DFT results

crystal; symmetry; system; functional; conduction-band effective mass [m₀]
cesium indium bismuth fluoride (Cs₂InBiF₆); Fm-3m; -; SCAN; 0.38
Hf₂GeSiO₈; I-4; -; DFT (PBE); 1.14
WSe₃ (tungsten triselenide); P4/ncc; -0.5% biaxial strain in the (001) plane; PBE+D3(BJ); 0.31
GaInSSe; R3m; +3% uniaxial strain along [11-20]; r2SCAN+rVV10; 0.14